Computed values

With GGA-PBEsol, we obtain for the point defect V_{Mn}[0] in TiMnO4 (space group No. 13) (24-atom host supercell) (remark: not the ground state) a net magnetic moment of the simulation cell (spin only) of 5 μ_B and a largest atomic spin magnetic moment of 2.215 μ_B.

With r2SCAN+D3(BJ), we obtain for Po2Bi2S (space group No. 166) a formation energy per atom of -0.28 eV/atom.

With HSE, we obtain for the Zr4PtGa(100) surface (space group No. 97) (10.0 Å thick) a work function φ of 3.15 eV.

With SevenNet-l3i5 (machine-learned potential), we obtain for YZr5Ti6Ir6 (space group No. 2) (distant dopant pair) (remark: doubtful: the cell, or its vacuum, may be too small for this result) a pair interaction energy E_int (negative values indicate attraction) of 0.066 eV.

Calculations on the point defect Au_{Pd} in potarite (PdHg) (x_Au = 10%) with LAK yield a DOS within ~0.4 eV of EF of 0.286 states/eV per atom.

With PET-OMat-S (machine-learned potential), we obtain for Y substituting for La (15-fold site) in La2Zn5Sn (space group P21/m) (1 in 8) an energy of substitution of 0.12 eV.

With r²SCAN, we obtain for the point defect V_{N}[0] in MgHf4InN2 (space group No. 187) (32-atom host supercell) a DOS within ~0.4 eV of EF of 0.484 states/eV per atom.

With HSE, we obtain for Sb substituting for Sn (site 1 of 3) in La2Pd3ZnSn4 (space group C222) (1 in 12) an energy of substitution of 0.03 eV.

With PET-OMat-S (machine-learned potential), we obtain for Zn substituting for Ge (site 1 of 2) in Ge (space group P43212) (1 in 48) an energy of substitution of 0.79 eV.

Calculations on the point defect V_{Ta}[0] in TaFe2Al (space group No. 123) (pure-element reservoirs, 32-atom supercell) with MACE-MPA-0 (machine-learned potential) yield a formation enthalpy of 3.37 eV.

Calculations on the (10-10) surface of TaWGe (space group P-62m) (18.3 Å film) with r2SCAN+SOC (remark: doubtful: it includes the strain energy of another functional's geometry) yield a surface energy γ of 2.52 J/m².

With GGA-PBEsol, we obtain for the (100) surface of GdTe2 (space group P4/nmm) (8.8 Å film) a surface energy γ of 0.55 J/m².

With BEEF-vdW, we obtain for the point defect C_{i}[0] in SnGe14C (space group No. 156) (pure-element reservoirs, 48-atom supercell) (remark: doubtful: it includes the strain energy of another functional's geometry) a formation enthalpy of 0.16 eV.

Calculations on the (11-20) surface of W2MoSiC4 (space group P3m1) (4.7 Å film) with HSE yield a calculated electronic band gap of 0.48 eV.

With r2SCAN+D3(BJ), we obtain for PtPbBi6I12 (space group R-3) a calculated largest energy gap near the Fermi level of 1.439 eV and a calculated highest occupied to lowest unoccupied eigenvalue gap of 1.439 eV.

With WC, we obtain for the point defect P_{C} in ScZrSnC (space group No. 187) (1 of 8 replaced) a DOS within ~0.4 eV of EF of 0.352 states/eV per atom.